First-principles data

[r2SCAN] H interstitial in an amorphous Ga-Zn mixed oxide (Ga:Zn = 1:1 by moles of metal), number of atoms: 162, sample index: 5 (remark: a learned potential made the glass; not checked against measurements; the RPA puts such levels lower in energy): transition level below conduction band (+1/-1, between each charge's most stable site, counting only the hydride at -1) = -0.47 eV, transition level below conduction band (+1/-1, between each charge's most stable site) = -0.36 eV